Calculated properties

* Ba2CoZnO2S2 (space group P3m1, trigonal), on the lattice of Sr2CoZnO2S2: DFT-r2SCAN lowest photon energy hν with α ≥ 10 μm⁻¹ 3.303 eV, spectral reflectance at 589 nm 16.59 %, refractive index at 589 nm 2.350, extinction coefficient k at 589 nm 0.215, refractive index at 193 nm 2.210, extinction coefficient k at 193 nm 1.154
* MgZn2 (space group C2/c, monoclinic), +1.5% biaxial strain in the (001) plane: DFT (LDA) computed VBM–CBM gap 0.0 eV [observed: unstrained MgZn2 (phase not stated): band gap 0 eV (metallic, no gap)]